First-principles data

BaF8Sr3 (space group Pm-3m) / DFT-r2SCAN / r2SCAN gap without SOC 7.24 eV
C12H8Br2N2O2 (space group P21/c) / DFT-r2SCAN / r2SCAN gap without SOC 2.17 eV
Cd3SiO5 (space group P4/nmm) / DFT-r2SCAN / r2SCAN gap without SOC 1.56 eV
Cd2GeP4Sn (space group I-4) / DFT-r2SCAN / r2SCAN gap without SOC 1.01 eV
C14H13NOS (space group P21) / DFT-r2SCAN / r2SCAN gap without SOC 3.19 eV
LaAuOTe (space group Cmme) / DFT-r2SCAN / r2SCAN gap without SOC 0.74 eV
AcPO4 (space group P21/c) / DFT-r2SCAN / r2SCAN gap without SOC 6.45 eV
GaGeLiO4 (space group R-3) / DFT-r2SCAN / r2SCAN gap without SOC 3.56 eV
AgSbSe (space group Pnma) / DFT-r2SCAN / r2SCAN gap without SOC 0.18 eV
cubic double perovskite Cl6Cs2InK / DFT-r2SCAN / r2SCAN gap without SOC 4.39 eV
C10H16N2O4 (space group P21/c) / DFT-r2SCAN / r2SCAN gap without SOC 3.24 eV
Ge2HfIr2Li2Ti (space group P-4m2) / DFT-r2SCAN / r2SCAN gap without SOC 1.24 eV
CsPN2 (space group C2/c) / DFT-r2SCAN / r2SCAN gap without SOC 3.99 eV
ClFK (space group I4/mmm) / DFT-r2SCAN / r2SCAN gap without SOC 3.16 eV
Au2O4Ra (space group I41/a) / DFT-r2SCAN / r2SCAN gap without SOC 1.79 eV
PbMoO3(SeO3) (space group P-1) / DFT-r2SCAN / r2SCAN gap without SOC 2.30 eV
GeHSe (space group Immm) / DFT-r2SCAN / r2SCAN gap without SOC 1.01 eV
FLaO4Te (space group C2/m) / DFT-r2SCAN / r2SCAN gap without SOC 3.77 eV
CaGa2Te4 (space group I422) / DFT-r2SCAN / r2SCAN gap without SOC 0.43 eV
FH5Sr3 (space group Cmcm) / DFT-r2SCAN / r2SCAN gap without SOC 1.96 eV
AlInSr2Te5 (space group Cmc21) / DFT-r2SCAN / r2SCAN gap without SOC 0.94 eV
C18H14BrNO (space group P21) / DFT-r2SCAN / r2SCAN gap without SOC 1.90 eV
KNbCl6 (space group C2/c) / DFT-r2SCAN / r2SCAN gap without SOC 2.44 eV
GeO6Sr2Zr (space group Fm-3m) / DFT-r2SCAN / r2SCAN gap without SOC 4.84 eV